Crystal & Symmetry & Functional & Result \\
\hline
SrMgPt2Zn2 & P-3m1 & r2SCAN meta-GGA & interband imaginary permittivity ε″ at 0.5 eV 52; interband imaginary permittivity ε″ at 0.75 eV 50; interband imaginary permittivity ε″ at 1 eV 39; interband imaginary permittivity ε″ at 1.25 eV 22; interband imaginary permittivity ε″ at 1.5 eV 11; interband imaginary permittivity ε″ at 2 eV 11 \\
Zr₅Sn₃Ge & P6₃/mcm, No. 193 & r2SCAN meta-GGA & interband imaginary permittivity ε″ at 3 eV 15; interband imaginary permittivity ε″ at 5 eV 11 \\
Ba₂ZnNbO₆ & Fm3̄m, No. 225 & r2SCAN meta-GGA & interband imaginary permittivity ε″ at 3 eV 0.24; interband imaginary permittivity ε″ at 5 eV 2.7 \\
BaGa₂Si₂ & Cmcm, No. 63 & r2SCAN meta-GGA & interband imaginary permittivity ε″ at 0.5 eV 20; interband imaginary permittivity ε″ at 0.75 eV 9.8; interband imaginary permittivity ε″ at 1 eV 9.9; interband imaginary permittivity ε″ at 1.25 eV 12; interband imaginary permittivity ε″ at 1.5 eV 13; interband imaginary permittivity ε″ at 2 eV 20 \\
Ti₂CrGe₂ & P4/mbm, No. 127 & r2SCAN meta-GGA & interband imaginary permittivity ε″ at 0.5 eV 31; interband imaginary permittivity ε″ at 0.75 eV 30; interband imaginary permittivity ε″ at 1 eV 27; interband imaginary permittivity ε″ at 1.25 eV 28; interband imaginary permittivity ε″ at 1.5 eV 22; interband imaginary permittivity ε″ at 2 eV 24 \\
Sr₂CaSi₆ & P6/mmm, No. 191 & r2SCAN meta-GGA & interband imaginary permittivity ε″ at 0.5 eV 38; interband imaginary permittivity ε″ at 0.75 eV 48; interband imaginary permittivity ε″ at 1 eV 41; interband imaginary permittivity ε″ at 1.25 eV 15; interband imaginary permittivity ε″ at 1.5 eV 9.1; interband imaginary permittivity ε″ at 2 eV 3.5 \\
Ti6TaIn & R-3m & r2SCAN meta-GGA & interband imaginary permittivity ε″ at 0.5 eV 55; interband imaginary permittivity ε″ at 0.75 eV 44; interband imaginary permittivity ε″ at 1 eV 38; interband imaginary permittivity ε″ at 1.25 eV 29; interband imaginary permittivity ε″ at 1.5 eV 25; interband imaginary permittivity ε″ at 2 eV 19 \\
CaEu₂Cu₂O₆ & C2/c, No. 15 & r²SCAN+U & interband imaginary permittivity ε″ at 0.5 eV 13; interband imaginary permittivity ε″ at 0.75 eV 4.5; interband imaginary permittivity ε″ at 1 eV 3.6; interband imaginary permittivity ε″ at 1.25 eV 2.0; interband imaginary permittivity ε″ at 1.5 eV 0.70; interband imaginary permittivity ε″ at 2 eV 0.38 \\
Y₂Co₃Al & P6₃/mmc, No. 194 & r2SCAN meta-GGA & interband imaginary permittivity ε″ at 0.5 eV 66; interband imaginary permittivity ε″ at 0.75 eV 51; interband imaginary permittivity ε″ at 1 eV 46; interband imaginary permittivity ε″ at 1.25 eV 35; interband imaginary permittivity ε″ at 1.5 eV 30; interband imaginary permittivity ε″ at 2 eV 21 \\
Rh4Sn3Sb & Pm & r2SCAN meta-GGA & interband imaginary permittivity ε″ at 3 eV 12; interband imaginary permittivity ε″ at 5 eV 11 \\
BaPd₂Zn & R3̄m, No. 166 & r2SCAN meta-GGA & interband imaginary permittivity ε″ at 3 eV 8.3; interband imaginary permittivity ε″ at 5 eV 4.1 \\
Ti₃SnC₂ MAX phase & P6₃/mmc, No. 194 & r2SCAN meta-GGA & interband imaginary permittivity ε″ at 0.5 eV 43; interband imaginary permittivity ε″ at 0.75 eV 28; interband imaginary permittivity ε″ at 1 eV 29; interband imaginary permittivity ε″ at 1.25 eV 32; interband imaginary permittivity ε″ at 1.5 eV 22; interband imaginary permittivity ε″ at 2 eV 17 \\
Y₂GeSe & I4₁/amd, No. 141 & r²SCAN+rVV10 & interband imaginary permittivity ε″ at 0.5 eV 17; interband imaginary permittivity ε″ at 0.75 eV 16; interband imaginary permittivity ε″ at 1 eV 15; interband imaginary permittivity ε″ at 1.25 eV 14; interband imaginary permittivity ε″ at 1.5 eV 13; interband imaginary permittivity ε″ at 2 eV 9.4 \\
Sc₂NSe & R3̄m, No. 166 & r2SCAN meta-GGA & interband imaginary permittivity ε″ at 0.5 eV 0.00; interband imaginary permittivity ε″ at 0.75 eV 0.41; interband imaginary permittivity ε″ at 1 eV 8.2; interband imaginary permittivity ε″ at 1.25 eV 5.1; interband imaginary permittivity ε″ at 1.5 eV 3.1; interband imaginary permittivity ε″ at 2 eV 5.5 \\
MnFeGe & P6̄2m, No. 189 & r2SCAN meta-GGA & interband imaginary permittivity ε″ at 0.5 eV 24; interband imaginary permittivity ε″ at 0.75 eV 26; interband imaginary permittivity ε″ at 1 eV 28; interband imaginary permittivity ε″ at 1.25 eV 34; interband imaginary permittivity ε″ at 1.5 eV 37; interband imaginary permittivity ε″ at 2 eV 25 \\
Zr5Pb3O & P63/mcm & r2SCAN meta-GGA & interband imaginary permittivity ε″ at 0.5 eV 40; interband imaginary permittivity ε″ at 0.75 eV 25; interband imaginary permittivity ε″ at 1 eV 20; interband imaginary permittivity ε″ at 1.25 eV 18; interband imaginary permittivity ε″ at 1.5 eV 20; interband imaginary permittivity ε″ at 2 eV 18 \\
ScPd6Zn5 & Cmmm & r2SCAN meta-GGA & interband imaginary permittivity ε″ at 0.5 eV 53; interband imaginary permittivity ε″ at 0.75 eV 35; interband imaginary permittivity ε″ at 1 eV 24; interband imaginary permittivity ε″ at 1.25 eV 24; interband imaginary permittivity ε″ at 1.5 eV 21; interband imaginary permittivity ε″ at 2 eV 15 \\
ScFeNi₂C & P4/mmm, No. 123 & r2SCAN meta-GGA & interband imaginary permittivity ε″ at 0.5 eV 37; interband imaginary permittivity ε″ at 0.75 eV 29; interband imaginary permittivity ε″ at 1 eV 21; interband imaginary permittivity ε″ at 1.25 eV 21; interband imaginary permittivity ε″ at 1.5 eV 23; interband imaginary permittivity ε″ at 2 eV 16 \\
cubic BaBiO₃ & Fm3̄m, No. 225 & r2SCAN meta-GGA & interband imaginary permittivity ε″ at 0.5 eV 0.00; interband imaginary permittivity ε″ at 0.75 eV 0.00; interband imaginary permittivity ε″ at 1 eV 0.07; interband imaginary permittivity ε″ at 1.25 eV 31; interband imaginary permittivity ε″ at 1.5 eV 11; interband imaginary permittivity ε″ at 2 eV 2.1 \\
Ag₃Au₄Al & P4/mmm, No. 123 & r2SCAN meta-GGA & interband imaginary permittivity ε″ at 0.5 eV 92; interband imaginary permittivity ε″ at 0.75 eV 51; interband imaginary permittivity ε″ at 1 eV 30; interband imaginary permittivity ε″ at 1.25 eV 17; interband imaginary permittivity ε″ at 1.5 eV 17; interband imaginary permittivity ε″ at 2 eV 9.9 \\
CaPtAl₂ & Cmcm, No. 63 & r2SCAN meta-GGA & interband imaginary permittivity ε″ at 3 eV 10; interband imaginary permittivity ε″ at 5 eV 4.9 \\
La₃Ag₄Al₂ & C2/m, No. 12 & r2SCAN meta-GGA & interband imaginary permittivity ε″ at 3 eV 6.8; interband imaginary permittivity ε″ at 5 eV 6.6 \\
LaScMgZn & P4mm & r2SCAN meta-GGA & interband imaginary permittivity ε″ at 3 eV 7.7; interband imaginary permittivity ε″ at 5 eV 6.8 \\
CaAu₄Zn & Cmcm, No. 63 & r2SCAN meta-GGA & interband imaginary permittivity ε″ at 0.5 eV 84; interband imaginary permittivity ε″ at 0.75 eV 59; interband imaginary permittivity ε″ at 1 eV 46; interband imaginary permittivity ε″ at 1.25 eV 31; interband imaginary permittivity ε″ at 1.5 eV 22; interband imaginary permittivity ε″ at 2 eV 11 \\